Simulation summary

With ωB97X-D3(BJ), we obtain for the transition state for the gas-phase silylation reaction SiCl₄ + SiHCl₃ → Si₂Cl₆ + HCl (via the spin-singlet route) an imag. freq. (abs. value) of 1060 cm-1, an additional inter-reactant Si–H bond distance of 1.70 angstrom, a Mayer bond order (MBO) of the additional Si–H bond linking the reactants of 0.28, an additional inter-reactant Cl–Si bond distance of 3.38 angstrom, a Mayer bond order (MBO) of the additional Cl–Si bond linking the reactants of 0.13 and a q_Hirshfeld (first reactant fragment) of -0.13 e. With one-shot HSE06 on r²SCAN+rVV10 orbitals and geometries, we obtain for an isolated slab with 6 metal-atom layers built from bulk ferroelectric Pca21 ZrO₂ in the (100) orientation (P ∥ c, 2 HCl(ads) per face, 26 Å² cell) (remark: not checked against measurements; sensitive to the arrangement of H; the k-mesh can miss a band edge) an Eea relative to the bulk conduction-band edge (mean of both sides) of 3.97 eV. Calculations on gaseous Zr(NEt2) (name: (diethylamido)zirconium) with B2GP-PLYP-D3(BJ)//ωB97X-D3(BJ) (remark: not checked against measurements; a ground state's spin is unsure; spin-contaminated; an electronic state is unsure) yield an EA (adiabatic) of 0.33 eV. Calculations on the gas-phase reaction Ru2Cl8 → 2 RuCl4 with optB88-vdW//PBE0-D3(BJ) (remark: not checked against measurements; a ground state's spin is unsure) yield a heat of dissociation at 298 K of 81.8 kJ/mol. Calculations on the initial uptake of RuO4 with no inhibitor on bare tetragonal W2N(001), of the β-Mo2N type versus amorphous SiO2 with 4.1 OH per nm² (precursor pressure of 10 Pa) with transition-state theory on optB88-vdW//r²SCAN+rVV10 (no better than guessing on published processes) (remark: r2SCAN+rVV10 missed its lab check on sticking probabilities; first steps on ideal surfaces, not a film's selectivity; one patch of a glass that a learned potential made; the limits are for a further step that takes 1 s or no time; the slab has a lower form; this approach missed its lab check on selectivity; uptake on W2N(001) may be too high) yield a lower bound of log10 of the W₂N(001)-to-SiO₂ uptake-rate ratio at 150 °C of 10.1, a lower bound of log10 of the W₂N(001)-to-SiO₂ uptake-rate ratio at 250 °C of 9.0, a lower bound of log10 of the W₂N(001)-to-SiO₂ uptake-rate ratio at 350 °C of 8.2, a log10 of the W₂N(001)/SiO₂ uptake rate ratio, upper limit, at 150 °C of 22.2, a log10 of the W₂N(001)/SiO₂ uptake rate ratio, upper limit, at 250 °C of 21.1 and a log10 of the W₂N(001)/SiO₂ uptake rate ratio, upper limit, at 350 °C of 20.3. Calculations on Au₃Cd (No. 221) with LAK (remark: not checked against measurements) yield a ballistic conductance per unit area across the (001) plane of 0.851 ×10¹⁵ S/m², a ballistic conductance per unit area across the (110) plane of 0.891 ×10¹⁵ S/m², a ballistic conductance per unit area across the (111) plane of 0.867 ×10¹⁵ S/m² and a ballistic conductance per area, mean over all planes of 0.867 ×10¹⁵ S/m². Calculations on pseudomorphic Fe on graphene with r²SCAN+rVV10 yield a lower principal epitaxial strain with respect to its own bcc (110) (positive = tensile) of -14.0 %, a larger principal misfit strain relative to its own bcc (110) (tensile positive) of 5.3 % and a lattice mismatch strain of the film against fcc (111) at the same volume per atom (positive if the film is stretched) of -3.5 %. With harmonic transition-state theory on RPBE//rev-vdW-DF2, we obtain for the CH₂CHCH₂O + O → CH₂CHCHO + OH reaction with all species adsorbed on Cu(111) a common logarithm of the rate constant of the forward reaction in s⁻¹ per site, at 200 °C and unit coverages of 6.4, a common logarithm of the rate constant of the forward reaction in s⁻¹ per site, at 300 °C and unit coverages of 7.5, a common logarithm of the rate constant of the forward reaction in s⁻¹ per site, at 400 °C and unit coverages of 8.3 and a 300 °C reverse rate constant per site at unit coverages, log10(k/s⁻¹) of 4.3. With ωB97M-V//ωB97X-D3(BJ), we obtain for the SiBr₃ + Cl⁻ channel of DEA to gaseous SiClBr₃ (remark: not checked against measurements) a thermochemical threshold at 0 K of 0.98 eV. With scalar-relativistic r²SCAN, we obtain for an isolated system of one neutral nitrogen atom and one neutral gallium atom (lowest state found, φ defined by V(r) = (Z_1Z_2e²/4πε_0r)φ(r)) (remark: not checked against measurements) a screening function at an interatomic distance of 0.9 Å of 0.0141, a screening function at an interatomic distance of 1 Å of 0.00929, a screening function at an interatomic distance of 1.1 Å of 0.00579, a screening function at an interatomic distance of 1.2 Å of 0.00331, a screening function at an interatomic distance of 1.3 Å of 0.00162 and a screening function at an interatomic distance of 1.4 Å of 0.000530. Calculations on V_O–2F complex near the interface of a-Al₂O₃ on a-InGaZn₄O₇ (in the amorphous InGaZn₄O₇, 2.2 Å away from interface 1) with HISS (remark: one site in one model; not checked against measurements) yield an energy required to remove 2 F as free atoms, with the charge staying at 0 of 9.65 eV and an E_bind(2 F) referenced to free atoms, positive for binding, at EF = EC of a-InGaZn₄O₇ of 9.65 eV. Calculations on one Kr atom in H-containing amorphous SiBCN (8 at.% H, simulated as Si₂₈B₂₄N₅₄C₈H₁₀) (at rest in the deepest energy well of a single cell, centered 3.1 Å from the closest atom of the undisturbed matrix, with a closest contact of 3.17 Å between Kr and H) with r²SCAN+rVV10 (remark: the glass is a bond-switching model; bonds of the glass change; counted from a lower form of the glass) yield a krypton partial charge from Bader analysis of 0.00 e, a max. glass-atom displacement of 0.76 angstrom and a glass strain energy of 0.02 eV. With CCSD(T)//ωB97X-D3(BJ), we obtain for the reaction OsH₂(g) + e⁻ → OsH⁺(g) + H(g) + 2e⁻ (remark: not checked against measurements) a thermochemical threshold at 0 K of 10.90 eV. Calculations on an In atom (neighbours O at 2.12, 2.14, 2.21 and 2.31 Å; H at 1.80 Å; nearest metal In at 3.14 Å; 1.8 Å from the defect) at an O vacancy holding one H (charge -1; as H on metal; the missing O was bonded to 2 In and 2 Zn; nearest metals In at 2.0 Å, Zn at 2.0 Å, In at 2.5 Å, Zn at 2.8 Å and Ga at 3.6 Å) in a-InGaZnO₄ with HSE06 ΔSCF on r²SCAN geometries (remark: not checked against measurements; a learned potential made the glass; it may ionize in a larger cell; metals trap two of the electrons, and in HSE06 such forms are almost never as stable as charge +1; without the cell's charged background, about 0.2 eV higher per unit of positive charge) yield an In 3d core-level shift (CLS) from the mean In binding energy in the pristine film of 0.34 eV. Calculations on gaseous Rh(EtCp)(chd) (chd: 1,3-cyclohexadiene) with PBE0-D3(BJ) yield a d_min(Rh-C), centre to ligand of 2.088 angstrom, a longest Rh-C bond length from the central atom to a ligand of 2.271 angstrom, an IAO charge on the central Rh of 0.69 e and a q(Rh) from Bader analysis, central atom of 0.47 e. With harmonic transition-state theory on r²SCAN+rVV10//rev-vdW-DF2, we obtain for the elementary step CCCHO* + * → CHCC* + O* on Rh(211) (remark: the same calculation in rev-vdW-DF2 missed its lab check on barriers; the slab's lower magnetic state isn't used) a 200 °C forward rate constant, log10(k/s⁻¹) of 1.6, a 300 °C forward rate constant, log10(k/s⁻¹) of 3.5, a 400 °C forward rate constant, log10(k/s⁻¹) of 4.9 and a 300 °C reverse rate constant per site at unit coverages, log10(k/s⁻¹) of 1.3. With r2SCAN, we obtain for the fcc Cu(111) / fcc Ir(111) junction (listed from the bottom up, matched at 16:13 surface cells, strained by up to 1.6%, each crystal's close-packed rows turned from the last one's by 14°) (remark: this method missed its lab check; an idealized interface) a W_adh, Ir on Cu of 3.55 J m⁻². With r²SCAN-D4//ωB97X-D3(BJ), we obtain for the gas-phase ion-pair formation e⁻ + SiH2(NsBu2) → SiH(NsBu2)⁺ + H⁻ + e⁻ (remark: not checked against measurements) a thermochemical threshold at 0 K of 8.89 eV. With DD-PBE0 on HSE06 geometries, we obtain for an oxygen divacancy (VO–VO) in cubic Y₂O₃ (charge +1, spin 1/2, about C2 symmetry, nucleus: Y with 5 O at 2.22 to 2.32 Å, 4.19 Å from the atom with the most spin, mean of 2 alike) (remark: hardly checked against measurements for such a metal; the orbital term is left out, and may be large; the isotropic part lacks core polarization) a ⁸⁹Y isotropic hyperfine coupling constant of -38.0 MHz and an A_dip(⁸⁹Y) (A∥ = A_iso + 2A_dip) of -2.30 MHz. Calculations on the aqueous conversion of [Mg(C4H4O6)(H2O)5] (octahedral, singlet, ligand bound by 1 carboxyl O, protonated at alcohol O ×2) to [Mg(C4H4O6)(H2O)4] (octahedral, singlet, ligand bound by 1 alcohol OH and 1 carboxyl O, protonated at alcohol O and coordinated alcohol O) (balanced by liquid water; ligand, in any protonation state: L-tartrate) with r²SCAN-D4/SMD//B3LYP-D4 with no outer waters (remark: not checked against measurements) yield a standard ΔG at 25 °C of 7.7 kJ/mol. Calculations on a Cl atom (bonded to Al, and to Mg of the surface) of intact adsorbed AlMe2Cl on clean (100)-oriented MgO surface (adsorbed at an areal density of 0.71/nm²) with r²SCAN+rVV10 yield a chlorine–aluminum bond length of 2.22 angstrom, a Cl(adsorbate)-Mg(surface) bond distance of 2.57 angstrom and a z coordinate relative to the highest non-hydrogen atom of the slab without adsorbate of 2.6 angstrom. With ωB97M-V//ωB97X-D3(BJ), we obtain for the gas-phase dissociative electron attachment e⁻ + ZnMe(hfac) → Zn(hfac)⁻ + CH3 (hfac: hexafluoroacetylacetonato) (remark: not checked against measurements) a thermochemical threshold at 0 K of 0.79 eV. With ωB97M-V//ωB97X-D3(BJ), we obtain for the reaction MoClBr(g) + e⁻ → MoBr⁺(g) + Cl(g) + 2e⁻ (remark: not checked against measurements) a thermochemical threshold at 0 K of 11.85 eV. Calculations on O on F's site next to interstitial H in CaF2 (Fm-3m) (in its lowest form at each charge) with HSE06 (remark: not checked against measurements) yield a formation energy relative to the unstrained crystal at -1.5% hydrostatic volume strain, defect charge 0 of 34 meV, a formation energy relative to the unstrained crystal at +1.5% hydrostatic volume strain, defect charge 0 of -33 meV, a change in defect formation energy at -2% biaxial strain in the (001) plane, most favorable orientation, charge state 0 of 64 meV, a change in defect formation energy at +2% biaxial strain in the (001) plane, most favorable orientation, charge state 0 of -71 meV, an E_form(ε = -1%) − E_form(ε = 0), uniaxial σ ∥ [110], q = 0, lowest-energy orientation of -4 meV and an E_form(ε = +1%) − E_form(ε = 0), uniaxial σ ∥ [110], q = 0, lowest-energy orientation of -21 meV.